At the r²SCAN level, an O atom (bonded to 2 Ga and 1 Zn; 3.05 Å from the defect) at an O vacancy (charge 0; the missing O was bonded to 2 Ga and 1 Zn; nearest metals Ga at 1.5 Å, Ga at 1.6 Å, Zn at 1.6 Å, Zn at 3.7 Å and Ga at 3.8 Å) in Ga-Zn-O in the amorphous phase (Ga:Zn at. ratio 2:1) (remark: not checked against measurements; a learned potential made the glass; with the core hole its sign may differ) shows an initial-state oxygen 1s core-electron binding energy minus its mean value in the film without defects of -0.02 eV and an initial-state oxygen 1s core-electron binding energy minus that of the same atom without the defect of 0.02 eV.